{"formula": "Mo7Co6", "sg": "R-3m, No. 166", "xc": "r²SCAN+SOC", "theoretical band gap [eV]": 0.0}
{"formula": "UFeGa5", "sg": "P4/mmm", "xc": "PBEsol+SOC", "magnetic moment [μB per atom]": 0.1}
{"formula": "Ag2InF5", "sg": "Cmcm, No. 63", "case": "+1% biaxial strain in the (010) plane", "xc": "HSE06", "theoretical smallest direct gap [eV]": 3.111}
{"formula": "ordered Ge0.8Sn0.2Se0.4Te0.6", "sg": "R-3m, No. 166", "xc": "PET-OMat-S (machine-learned potential)", "formation energy [eV per atom]": -0.2}
{"formula": "Bi2Si3O9", "sg": "P63/m, No. 176", "case": "at 2 GPa", "xc": "r2SCAN", "change in volume [%]": -2.899}
{"formula": "Ba2AuAg3Ge4", "sg": "P-4m2, No. 115", "xc": "LDA", "density of states within about 0.2 eV of the Fermi level [states/eV per atom]": 0.481}
{"formula": "lead cobalt tungstate", "sg": "C2/m, No. 12", "xc": "WC", "magnetic moment [μB per atom]": 0.3}
{"formula": "Ca2ZnSn2", "sg": "C2/m", "xc": "PBEsol", "density of states within about 0.2 eV of the Fermi level [states/eV per atom]": 0.333}
{"formula": "MgZrIrCo", "sg": "P-43m, No. 215", "xc": "LDA", "remark": "doubtful: it includes the strain energy of another functional's geometry", "energy relative to the F-43m order [meV/atom]": 52.39}
{"formula": "HfCdGa2", "sg": "P4/mmm, No. 123", "xc": "MACE-MPA-0 (machine-learned potential)", "elastic constant C44 [GPa]": 51.82, "Poisson's ratio (Hill average)": 0.297, "longitudinal speed of sound in a polycrystal [km/s]": 3.987, "transverse speed of sound in a polycrystal [km/s]": 2.143, "elastic Debye temperature [K]": 270.4}
{"formula": "Np2Rh2Sn", "sg": "P4/mbm, No. 127", "case": "+2% uniaxial strain along [001]", "xc": "PBEsol", "volume [Å³ per atom]": 20}
{"formula": "La2GaNiO6", "sg": "R-3, No. 148", "xc": "PBEsol", "magnetic moment [μB per atom]": 0.1}